First-principles data

PBEsol gives A15 V3Sn (ε_biax = -1.5% in the (111) plane, all other strains zero) a ΔE vs. the undeformed cell of 7.646 meV/atom and an average of the two in-plane principal stresses (tension taken as positive) of -5.737 GPa.
SevenNet-0 (machine-learned potential) predicts that Cd7Se3Te4 (R3m) (+2.4% shear deformation between [1-100] and [0001]) has a ΔE vs. the undeformed cell of 0.561 meV/atom and a σ_shear of 0.225 GPa.